thermal ALD of Rh on Rh(100) using sequential pulses of CpRh(C2H4)2, O3 and H2 (doses: 10 Pa for 2 s then 100 Pa for 10 s then 100 Pa for 10 s, with 5 s purges) was studied in a mean-field microkinetic model on RPBE//rev-vdW-DF2 (worse than guessing on published processes) (remark: this model missed its lab check; the precursor already loosens a ligand as it lands; the model has no sink for the precursor's carbon, so any that stays limits growth; saturation is unsure, as dense layers rebuild the surface; etching; that may be false, as this functional puts deposition too far uphill; the outcome rests on a by-product's vapour pressure, which is very unsure; etching may be this functional's error), where its net Rh growth per cycle (400 °C) equals -1.2 atoms/nm².